Computed values

compound  system  theory  remark  adsorption energy prior to reaction, negative for binding [eV]  energy change from the separated reactants to the separated products, at the energetically preferred site found [eV]
hydroxylated α-cristobalite SiO2(101) with 4.9 single silanols per nm²  reaction O-Mg(C5H5)* + NH3 → O-Mg(NH2)* + CpH (co-reactant's ligand exchange; following O-H* + MgCp2 → O-Mg(C5H5)* + CpH; the grafted Mg is bonded to one O and one OH of the surface), 1.63 nm² slab cell  ωB97M-V//r²SCAN+rVV10  not checked against measurements  -1.09  1.10